DFT results

- Ni$_4$Zn$_3$Ge(100) surface [I4/mmm], 9.6 Å thick film: HISS average DOS within approximately ±0.2 eV of the Fermi level 0.363 states/eV per atom
- ScZr$_2$Ni$_2$(100) surface [P4/mbm], 7.3 Å thick film: HSE12s average DOS within approximately ±0.2 eV of the Fermi level 0.714 states/eV per atom
- CrMo$_2$CN$_2$(11-20) surface [P-6m2], 7.0 Å thick film: r²SCAN average DOS within approximately ±0.2 eV of the Fermi level 0.455 states/eV per atom
- MgHf$_5$N$_6$(010) surface [C2/m], 9.5 Å thick film: BEEF-vdW average DOS within approximately ±0.2 eV of the Fermi level 0.406 states/eV per atom
- Zr$_5$Te$_4$(101) surface [I4/m], 14.3 Å thick film: SG4 average DOS within approximately ±0.2 eV of the Fermi level 0.799 states/eV per atom
- Sc$_3$RuRh$_2$Ga$_3$(10-10) surface [P-62m], 12.6 Å thick film: GGA-PBEsol average DOS within approximately ±0.2 eV of the Fermi level 0.620 states/eV per atom
- Hf4TiN5 [I4/m]: r²SCAN average DOS within approximately ±0.2 eV of the Fermi level 0.359 states/eV per atom
- Y2Sc4Sn3O2 [I4/mmm], (101) surface, 4.3 Å film: HISS average DOS within approximately ±0.2 eV of the Fermi level 0.837 states/eV per atom
- CaIn$_2$SnBi$_2$(110) surface [Pmc2$_1$], 12.7 Å thick film: HISS average DOS within approximately ±0.2 eV of the Fermi level 0.263 states/eV per atom
- IrCo$_2$Al$_4$(0001) surface [R-3m], 19.4 Å thick film: rev-vdW-DF2 average DOS within approximately ±0.2 eV of the Fermi level 0.589 states/eV per atom
- WFe$_2$Al(110) surface [P4/mmm], 16.1 Å thick film: BLYP average DOS within approximately ±0.2 eV of the Fermi level 0.705 states/eV per atom
- Y5NiAu4 [P4/mmm], (110) surface, 7.5 Å film: r2SCAN+rVV10 average DOS within approximately ±0.2 eV of the Fermi level 0.818 states/eV per atom
- Ir$_4$Al(101) surface [I4/m], 9.7 Å thick film: HSE average DOS within approximately ±0.2 eV of the Fermi level 0.516 states/eV per atom
- Ti$_2$In(001) surface [Cmcm], 12.0 Å thick film: HSEsol average DOS within approximately ±0.2 eV of the Fermi level 0.887 states/eV per atom
- Ag$_4$SnSe$_5$ [I4/m]: r²SCAN average DOS within approximately ±0.2 eV of the Fermi level 0.362 states/eV per atom
- VWAl(11-20) surface [P3m1], 8.7 Å thick film: r²SCAN average DOS within approximately ±0.2 eV of the Fermi level 0.846 states/eV per atom
- NbMo(110) surface [Fd-3m], 9.0 Å thick film: HISS (remark: doubtful) average DOS within approximately ±0.2 eV of the Fermi level 0.687 states/eV per atom
- CaPtAuAl$_2$ [P4/nmm]: HISS+SOC average DOS within approximately ±0.2 eV of the Fermi level 0.405 states/eV per atom
- TaVMoC$_2$ [R3m]: r2SCAN+SOC average DOS within approximately ±0.2 eV of the Fermi level 0.616 states/eV per atom
- half-Heusler MnRhSb(110) surface, 8.5 Å thick film: HSE average DOS within approximately ±0.2 eV of the Fermi level 0.434 states/eV per atom, spin polarization near the Fermi level 11.75 %, maximum site-projected spin moment 4.452 μB
- IrRh$_3$(111) surface [Pm-3m], 4.4 Å thick film: GGA-PBEsol average DOS within approximately ±0.2 eV of the Fermi level 1.590 states/eV per atom
- YPtAu$_2$(100) surface [I4/mmm], 4.1 Å thick film: r²SCAN (remark: doubtful) average DOS within approximately ±0.2 eV of the Fermi level 0.549 states/eV per atom
- BaAuZnIn [R3m], (11-20) surface, 9.1 Å film: optPBE-vdW average DOS within approximately ±0.2 eV of the Fermi level 0.548 states/eV per atom
- SiTe (silicon monotelluride) [R-3m], isolated sheet, 1 ML: HISS average DOS within approximately ±0.2 eV of the Fermi level 0.079 states/eV per atom